Calculated properties

crystal  symmetry  system  theory  remark  formation energy [eV]
RuPt4Cu2Al  P4/mmm  neutral ruthenium antisite on the platinum site (Ru_{Pt}), 32 atoms per supercell, pure elements as reference  PET-MAD-S 1.6 (machine-learned potential)  -  0.61
Ta4NbVN6  P-6  neutral missing nitrogen atom (Va_{N}), 36 atoms per supercell, pure elements as reference  DFT-r2SCAN  -  3.39
TiMnCoSn  F-43m  neutral manganese antisite on the cobalt site (Mn_{Co}), 32 atoms per supercell, pure elements as reference  DFT-r2SCAN  doubtful: the cells may be in different spin or electronic states, so their differences needn't come from the stated change  0.36
Ca3Y3AgS8  R-3m  neutral native silver interstitial (Ag_{i}), 30 atoms per supercell, pure elements as reference  DFT-r2SCAN  -  0.08
ordered Mg0.5Cd1.5SnO4  Pm  neutral cadmium antisite on the magnesium site (Cd_{Mg}), 56 atoms per supercell, pure elements as reference  DFT-HSE06  -  3.15
BaZnBiSb  C2/m  neutral carbon interstitial (C_{i}), 32 atoms per supercell, pure elements as reference  DFT-r2SCAN  -  4.36
ZrAgZn2  P4/mmm  neutral zirconium antisite on the silver site (Zr_{Ag}), 32 atoms per supercell, pure elements as reference  DFT-PBEsol  -  0.21
ordered Zr0.5Ti1.5CS  P3m1  neutral carbon antisite on the sulfur site (C_{S}) (next to 6 Ti), 32 atoms per supercell, pure elements as reference  DFT-r2SCAN  doubtful  3.44
YNi4Cu8  C2/m  neutral hydrogen interstitial (H_{i}), 26 atoms per supercell, pure elements as reference  DFT-PBEsol  -  -0.01
ordered SnS1.2Se0.8  P3m1  neutral sulfur antisite on the selenium site (S_{Se}) (site 2 of 4), 45 atoms per supercell, pure elements as reference  HSE06+D3(BJ)  doubtful: it includes the strain energy of another functional's geometry  -0.23
Ti3Ga5  Pmmm  neutral missing gallium atom (v_{Ga}) (site 1 of 4), 32-atom supercell, Ga-rich conditions  r2SCAN+SOC  doubtful: it includes the strain energy of another functional's geometry  1.03
SrCaSn  P31m  neutral Sn vacancy (next to 6 Ca and 3 Sr), 27-atom cell, from the pure elements  DFT-r2SCAN  -  3.71